[AM05] monoclinic hafnium oxide in P21/c, monoclinic (remark: doubtful: it includes the strain energy of another functional's geometry): energy relative to the Pca21 phase = -23.50 meV atom⁻¹